[r2SCAN molecular dynamics] aminated monoclinic HfO2(001), with 3.8 bridging NH2 and 3.8 bridging OH per nm², then modified (added HCl: 5.7 per nm²), recoil ejection of NH4 from the surface, kick along the outward normal to the group NH4 as a whole, which has no covalent bonds to the surface and whose N lies 0.54 Å below the highest atom, 1.06 nm² cell at 0 K, one trajectory after a recoil of 1.122 eV, the departing fragment being the kicked atoms with any ligands that hung on them, less any that have broken away (remark: may be off, as the trajectory didn't conserve energy well): decelerating force on the departing fragment at 175.3 fs = 0.09 eV/Å